DFT results

BaCaAg2Te2F2 (space group P4mm), on the lattice of BaSrAg2Te2F2 by r2SCANh → calculated smallest direct gap 2.232 eV
monoclinic Ga2AlB3N2P4 (space group Cm), biaxial ε∥ = -0.75%, (001) plane by HSE06 hybrid DFT → calculated smallest direct gap 1.000 eV, strain energy per atom 1.397 meV atom⁻¹, mean biaxial stress (tension positive) -2.300 GPa